DFT results

bare NiAl(110), F atom (bonded to C; one of 3 alike) of intact adsorbed CF3, coverage 1.08 per nm²; RPBE ΔSCF on r2SCAN+rVV10 geometries (remark: its lab check passed, but had no case like this; at best metastable, as a reacted form is lower); core-level F 1s binding energy (from the Fermi level, calibrated to one measured line) 685.93 eV
bare C54-phase TiSi2(001), reaction MoCl5 → MoCl4* + Cl* at a full inhibitor layer of acetylacetone (enol) (bound by Hacac → C5H7O2* + H*; 2.6 per nm²), 1.57 nm² cell, gas at 10 Pa; transition-state theory on optB88-vdW//r2SCAN+rVV10 (remark: not checked against measurements; an unconfirmed saddle; each molecule is taken to wait as the bound ion; its electronic state is in doubt; other bonds change too; the adsorbed precursor is ionized, so this holds only at about one per cell; the inhibitors move aside, over an unknown barrier; the product can fall back, so it assumes a further step that takes 1 s; the slab has a lower form; with estimated vibrations); log10 of the net rate per site in s⁻¹, ignoring competing reactions (250 °C) -2.1; log10 of the net rate per site in s⁻¹, ignoring competing reactions (400 °C) -1.7; log10 of the net rate per site in s⁻¹, ignoring competing reactions (550 °C) -2.1
gaseous BeI2, name: beryllium diiodide; CCSD(T)//ωB97X-D3(BJ) (remark: not checked against measurements); vertical ionization energy 9.89 eV; adiabatic ionization energy 9.85 eV; adiabatic electron affinity 0.68 eV; anion vertical detachment energy 1.66 eV
gas-phase ion-pair formation e⁻ + Ni(dmamp) → Ni⁻ + dmamp⁺ (rearranged) + e⁻, dmamp: 1-dimethylamino-2-methyl-2-propoxo; r2SCAN-D4//ωB97X-D3(BJ) (remark: not checked against measurements; the double hybrid and the other functionals disagree); thermochemical threshold energy at 0 K 7.59 eV
β-Si3N4(0001) slab terminated by 6.0 NH2 and 6.0 NH per square nanometer of surface, Cl atom (in Cl2H3HfN2; bonded to Hf; accepting an H bond from N; one of 2 alike) of the adsorbed product of the step N-HfCl3* + N2H4 → N-HfCl2(NHNH2)* + HCl (earlier: HfCl4 binds at N-H and loses Cl as HCl), coverage 0.67 per nm²; r2SCAN ΔSCF on r2SCAN+rVV10 geometries (remark: its lab check passed, but had no case like this; the product may have lower forms); core-level Cl 2p3/2 binding energy (from the vacuum level of the adsorbate-free surface, calibrated to one measured line) 202.04 eV
the aqueous cleavage of the Si-Ge bond of Si(OH)3-GeH3 (a cluster model of SiGe) by HF2⁻, 3 further explicit waters, etchant at 1 mol/L, associative path; PBE0-D3(BJ)/SMD//B3LYP-D4 (remark: this method missed its lab check; in ωB97M-V/SMD it lies below a neighboring minimum, so is no barrier from that side); Gibbs energy of the third transition state relative to the separated reactants (H transfer, 25 °C) 12.8 kJ/mol
pseudomorphic Zn/Ag(110); DFT-PBEsol (remark: the same calculation in r2SCAN+rVV10 missed its lab check on wetting; two layers have merged into one denser, buckled layer); energy per atom to add monolayer 2 from the unstrained bulk metal 0.11 eV; energy per atom to add monolayer 3 from the unstrained bulk metal -0.22 eV
gas-phase dissociation CH2=CMeCOOMe → CH3C(CH2)CO2 + CH3, parent molecule: methyl methacrylate; PBE0-D3(BJ)//ωB97X-D3(BJ) (remark: not checked against measurements); bond dissociation energy at 0 K 3.52 eV
tungstenite (WS2) [P6_3/mmc, no. 194], S monovacancy, 2H polytype, at the measured lattice, charge 0, atom: W with 5 S at 2.37 to 2.40 Å, 2.4 Å from the defect; HSE06 ΔSCF on r2SCAN geometries (remark: such values missed their lab check, which had only other elements); core-level W 4f binding-energy shift (relative to the perfect crystal) -0.07 eV
Mg + Ar system (two neutral atoms in free space), lowest electronic state found, head-on collision, by centre-of-mass energy; scalar-relativistic ωB97M-V (remark: not checked against measurements); distance of closest approach (at 1 eV) 2.322 Å; distance of closest approach (at 3 eV) 1.898 Å; distance of closest approach (at 10 eV) 1.532 Å; distance of closest approach (at 30 eV) 1.235 Å; distance of closest approach (at 100 eV) 0.884 Å; distance of closest approach (at 300 eV) 0.621 Å
a shorted capacitor of polar (Pca21) Hf0.5Zr0.5O2 (001) between W(110) electrodes, 8 cation planes thick, ordered alloy, bcc W strained to fit the film, abrupt single-domain model, polarization counted from cubic fluorite, with 1/6 O added for each outermost cation at its top interface, polarized away from the top interface; RPBE on r2SCAN+rVV10 geometries (remark: the same calculation in HSE06 missed its lab check); electron barrier (interface that the polarization points away from) 1.42 eV; electron barrier (interface that the polarization points toward) 1.69 eV; hole barrier (interface that the polarization points away from) 2.73 eV; hole barrier (interface that the polarization points toward) 2.47 eV
bixbyite In2O3 [Ia-3, no. 206], N interstitial, with the pure elements as reservoirs; r2SCAN with HSE06 band edges (remark: a lower state may be missing; not checked against measurements); formation energy with Fermi level in mid gap 3.09 eV; most stable charge with Fermi level in mid gap 2 e
N-doped 4H-SiC (P6₃mc, 3.0×10²¹ cm⁻³, 6.25% of Si sites substituted), periodic array of neutral dopants, site beside 4 C (quasi-cubic), at the undoped r2SCAN lattice, site symmetry m, no spin-orbit coupling; HSE06 on r2SCAN geometries (remark: not checked against measurements); calculated band gap of the undoped host 3.137 eV
N2H4(a) → NH2NH(a) + H(a) on the Ir(211) facet; r2SCAN+rVV10//rev-vdW-DF2 (remark: the same calculation in rev-vdW-DF2 missed its lab check); activation barrier from the adsorbed reactant 0.70 eV; energy of the transition state relative to the gas-phase reactant -1.64 eV
Rh2O3(II); optB88-vdW//rev-vdW-DF2 (remark: not checked against measurements); harmonic enthalpy of formation at 298 K (from solid Rh and O2 gas at 1 bar) -0.891 eV/atom
zinc-blende GaP [F-43m], W on Ga's site, in its lowest form at each charge; DFT-r2SCAN (remark: not checked against measurements); isotropic principal value of the elastic dipole (positive if it expands the crystal) (charge -1, Fermi level at the valence band top) 0.7 eV